Computed values

Q: What does r²SCAN give for Ge1 Si2 Ti3 Zn6 [C2/m]?
A: The crystal density is 6.463 g/cm3, the mean distance to the closest neighbouring atom is 2.661 angstrom, the lattice parameter along the a axis is 9.605 angstrom, the b is 5.340 angstrom, the c lattice constant is 6.667 angstrom and the conventional unit cell angle β is 92.81 degrees.